DFT results

formula	space group	system	method	remark	result
clean m-HfO₂(1̄11)	-	Si atom (bonded to 3 H and N; one of 2 alike) of intact adsorbed trisilylamine, surface coverage 0.76 nm⁻²	r²SCAN on r²SCAN+rVV10 geometries	at best metastable, as a reacted form is lower	ground-state partial charge on Si from Bader analysis 2.73 e; final-state partial charge on Si from Bader analysis, including the charge of the core hole 2.04 e; change in adsorbate Bader electron population from the ground state to the core-hole state (overestimates electron transfer) 0.21
TaN(100) (cubic, clean, distorted)	-	Si atom (bonded to 2 H and 2 Cl, and to N of the surface) of intact adsorbed SiH2Cl2, surface coverage 0.65 nm⁻²	r²SCAN on r²SCAN+rVV10 geometries	the thin slab distorts; the surface is metastable, as it has a lower form; at best metastable, as a reacted form is lower	ground-state partial charge on Si from Bader analysis 2.71 e; final-state partial charge on Si from Bader analysis, including the charge of the core hole 1.94 e; change in adsorbate Bader electron population from the ground state to the core-hole state (overestimates electron transfer) 0.79
4H-SiC	-	Be at the C position, 4H structure, charge state +4, at the carbon site coordinated by 4 silicon atoms at 1.89 Å	r2SCAN meta-GGA	-	mean Bader charge on 2 Si atoms at 2.0 Å from the defect centre 2.25 e; net Bader charge of one silicon atom located 2.1 Å from the centre of the defect 2.43 e; mean Bader charge on 3 C atoms at 2.3 Å from the defect centre -2.92 e; mean Bader charge on 3 Si atoms at 3.0 Å from the defect centre 2.74 e; net Bader charge of one silicon atom located 3.1 Å from the centre of the defect 2.42 e; mean Bader charge on 3 C atoms at 3.2 Å from the defect centre -2.70 e
bare Si(111), with adatoms and rest atoms (2×2)	-	Si atom (in Cl3Si; bonded to 3 Cl, and to Si of the surface) of reacted SiCl4 (split into Cl3Si (on Si) and Cl (on Si)), coverage 0.65 per nm²	r²SCAN on r²SCAN+rVV10 geometries	the real surface's full reconstruction is left out; other products may be lower	ground-state partial charge on Si from Bader analysis 1.86 e; final-state partial charge on Si from Bader analysis, including the charge of the core hole 1.34 e; change in adsorbate Bader electron population from the ground state to the core-hole state (overestimates electron transfer) 0.54
cubic RuTi	Pm3̄m	Si diffusion by exchange with a vacancy, substituting for Ru, as a complex with a vacant Ru site	r2SCAN meta-GGA	a structure wasn't relaxed in its final electronic state	Bader charge of Si in the lowest-energy configuration -1.33 e; local magnetic moment on Si in the most stable configuration 0 μB; defect-induced volume change upon relaxation, lowest-energy state -3.4 Å3; nearest silicon-titanium separation in the lowest-energy state 2.67 Å; nearest silicon-ruthenium separation in the lowest-energy state 2.98 Å
alpha-Al₂O₃	-	pair made of Hf at the Al position and Si at the Al position, charge -2, atom: Si with 3 O at 1.94 Å and 1 Al at 2.37 Å, part of the defect	r2SCAN meta-GGA	-	ground-state q_Bader(Si) 0.58 e
α-cristobalite SiO₂(101) slab with a surface F density of 4.9 atoms/nm²	-	surface Si atom (bonded to 3 O, and to C of the adsorbate; 1.4 Å below the adsorbate-free surface's top heavy atom) beside reacted CF2 (turned into CF3 (with F from the slab, on Si)), surface coverage 0.61 nm⁻²	r²SCAN on r²SCAN+rVV10 geometries	other products may be lower	ground-state partial charge on Si from Bader analysis 3.14 e; final-state partial charge on Si from Bader analysis, including the charge of the core hole 3.06 e
MoSi2	I4/mmm	Si on Mo's site at the stacking fault on (110), with a shift of 1/4[1-11]	r2SCAN meta-GGA	-	Q_Bader(Si), far from the fault -0.02 e; relaxation volume far from the fault 3.2 Å3
Si0.5Ge0.5(100)-(2×1), with one Cl on each dimer atom	-	surface Si atom (bonded to Cl and Ge, and to 2 O of the adsorbate; 1.4 Å below the adsorbate-free surface's top heavy atom) beside reacted O2 (split into 2 × O (on Si)), coverage 0.82 per nm²	r²SCAN on r²SCAN+rVV10 geometries	one random arrangement of the alloy; other products may be lower	ground-state partial charge on Si from Bader analysis 2.48 e; final-state partial charge on Si from Bader analysis, including the charge of the core hole 2.19 e
β-Si₃N₄ (0001) with surface densities of 6.0 nm⁻² for NH₂ and 6.0 nm⁻² for NH	-	Si atom (in Cl4Si2; bonded to 3 Cl and Si) of the adsorbed product of the step N-Si(SiCl3)Cl2* + H → N-Si(SiCl3)Cl* + HCl (earlier: Si2Cl6 binds at N-H and loses Cl as HCl; SiCl3 = trichlorosilyl), surface coverage 0.67 nm⁻²	r²SCAN on r²SCAN+rVV10 geometries	the product may have lower forms	ground-state partial charge on Si from Bader analysis 1.94 e; final-state partial charge on Si from Bader analysis, including the charge of the core hole 1.34 e; change in adsorbate Bader electron population from the ground state to the core-hole state (overestimates electron transfer) 0.25
Ru(0001) with one fcc-bound H atom per top-layer Ru atom	-	Si atom (bonded to 2 F and H, and to 3 Ru of the surface) of intact adsorbed SiF2, surface coverage 0.99 nm⁻²	r²SCAN on r²SCAN+rVV10 geometries	a bond of the surface opens	ground-state partial charge on Si from Bader analysis 2.33 e; final-state partial charge on Si from Bader analysis, including the charge of the core hole 1.70 e; change in adsorbate Bader electron population from the ground state to the core-hole state (overestimates electron transfer) 1.22
bare TiN(100)	-	Si atom (in Cl2Si; bonded to 2 Cl, and to N and Ti of the surface) of the adsorbed product of the step SiCl3* → SiCl2* + Cl* (earlier: Si2Cl6 dissociates at its bond to SiCl3; SiCl3 = trichlorosilyl), coverage 0.86 per nm²	r²SCAN on r²SCAN+rVV10 geometries	the program warned about the relaxation's electronic state; the product may have lower forms	ground-state partial charge on Si from Bader analysis 1.66 e; final-state partial charge on Si from Bader analysis, including the charge of the core hole 1.20 e; change in adsorbate Bader electron population from the ground state to the core-hole state (overestimates electron transfer) 1.02
clean C54-TiSi₂(001) slab	-	surface Si atom (bonded to Si and 4 Ti, and to Ti of the adsorbate; level with the adsorbate-free surface's top heavy atom) beside reacted Ti(NEtMe)4 (split into C9H24N3Ti (on Si and Ti) and C3H8N (on Ti)), surface coverage 0.64 nm⁻²	r²SCAN on r²SCAN+rVV10 geometries	the thin slab distorts; the surface is metastable, as it has a lower form; other products may be lower	ground-state partial charge on Si from Bader analysis -0.81 e; final-state partial charge on Si from Bader analysis, including the charge of the core hole -1.25 e
bare (010) β-Ga₂O₃	-	Si atom (in Cl2HSi; bonded to H and 2 Cl, and to O of the surface) of reacted SiHCl3 (split into Cl2HSi (on Ga and O) and Cl (on Ga)), surface coverage 0.73 nm⁻²	r²SCAN on r²SCAN+rVV10 geometries	the surface is metastable, as it has a lower form; other products may be lower	ground-state partial charge on Si from Bader analysis 2.90 e; final-state partial charge on Si from Bader analysis, including the charge of the core hole 2.47 e; change in adsorbate Bader electron population from the ground state to the core-hole state (overestimates electron transfer) 0.33
bare Pnma-NiSi(010) (shortest cell edge along b)	-	surface Si atom (bonded to 4 Ni and Si, and to Ga of the adsorbate; 0.2 Å above the adsorbate-free surface's top heavy atom) beside intact adsorbed GaCl3, surface coverage 0.89 nm⁻²	r²SCAN on r²SCAN+rVV10 geometries	the thin slab distorts; the surface is metastable, as it has a lower form; partly dissociated, with a bond stretched by over 18%; at best metastable, as a reacted form is lower	ground-state partial charge on Si from Bader analysis 0.23 e; final-state partial charge on Si from Bader analysis, including the charge of the core hole -0.59 e
GaN(0001) with H₂O adsorbed on a quarter of the first-layer Ga atoms and OH on all the others	-	Si atom (in C3H9Si; bonded to 3 C, and to O of the surface) of reacted SiMe3Cl (split into C3H10OSi (with OH from the slab, with no bond to the surface) and Cl (on Ga)), surface coverage 0.95 nm⁻²	r²SCAN on r²SCAN+rVV10 geometries	the slab has an unscreened polarization field; the surface is metastable, as it has a lower form; other products may be lower	ground-state partial charge on Si from Bader analysis 2.90 e; final-state partial charge on Si from Bader analysis, including the charge of the core hole 2.19 e; change in adsorbate Bader electron population from the ground state to the core-hole state (overestimates electron transfer) 0.24